Calculated properties

Compound	System	Functional	Remark	Quadrupole coupling eQVzz/h of ⁹¹Zr [MHz]	Field-gradient asymmetry η
m-ZrO2	Ti substitutional on Zr complexed with a vacant O site, charge 0, spin 1, on the O site with 3 Zr at a mean 2.09 Å, about C1 symmetry, nucleus: Zr with 6 O at 2.03 to 2.26 Å, 3.39 Å from the atom with the most spin	DFT-HSE06	not checked against measurements	-47.1	0.62